In experiments on MoBaO4 (I41/a), a = 5.62, c = 12.82 Å (scheelite, X-ray diffraction). Calculations on scheelite-type MoBaO4 with rev-vdW-DF2 yield an a-axis length of 5.605 angstrom and a lattice parameter c of 12.764 angstrom.
As measured, SnNiTi (F-43m) has a = 5.93 Å (half-Heusler, MgAgAs type). With HSEsol, we obtain for half-Heusler SnNiTi an a-axis length of 5.832 angstrom.
With HSEsol, we obtain for NiYSi3 [Cmmm] an enthalpy of formation of -0.80 eV atom⁻¹.
Calculations on hexagonal GaInO3 with BLYP yield an enthalpy of formation of -1.69 eV atom⁻¹.